crystal; functional; remark; result
decomposition of surface-bound CH₃C(O)CHCHCHCHCH to surface-bound CH₂C(O)CHCHCHCHCH and hydrogen adatom on Mo(110); harmonic transition-state theory on RPBE//rev-vdW-DF2; -; "log10 kf(200 °C) in s⁻¹ 3.9; log10 kf(300 °C) in s⁻¹ 5.5; log10 kf(400 °C) in s⁻¹ 6.6; log10 of the reverse rate constant in s⁻¹ at 300 °C, per site at unit coverages 1.3"
decomposition of surface-bound BH₂F to surface-bound BH₂ and fluorine adatom on Rh(111); harmonic transition-state theory on RPBE//rev-vdW-DF2; "the path may rise further; only an estimate, as no saddle converged"; "log10 kf(200 °C) in s⁻¹ 12.0; log10 kf(300 °C) in s⁻¹ 11.7; log10 kf(400 °C) in s⁻¹ 11.5; log10 of the reverse rate constant in s⁻¹ at 300 °C, per site at unit coverages 13.1; base-10 logarithm of the reactive sticking coefficient at 300 °C -2.2"